{"formula": "HCOOH adsorbed on Ru(0001) with a precoverage of 2.9 PF3 nm⁻²", "case": "1.02 nm² cell", "xc": "rev-vdW-DF2", "remark": "this method missed its lab check on clean surfaces", "adsorption energy (negative if bound) [eV]": -0.95, "change in adsorption energy from the clean surface (positive if weaker) [eV]": -0.11}
{"formula": "Al(CH3)3(ads) on Mo(110) with an initial acetylacetonate coverage of 2.3 per nm²", "case": "1.75 nm² cell, acac: acetylacetonate", "xc": "RPBE//rev-vdW-DF2", "remark": "the same calculation in rev-vdW-DF2 missed its lab check on clean surfaces; the layer has a lower arrangement that the search missed", "adsorption energy (negative if bound) [eV]": 0.76}